* Cs1 H4 Li1 N2 [#180]: r²SCAN NN N–H separation 1.02 Å, NN Li–N separation 2.10 Å, NN Cs–N separation 3.39 Å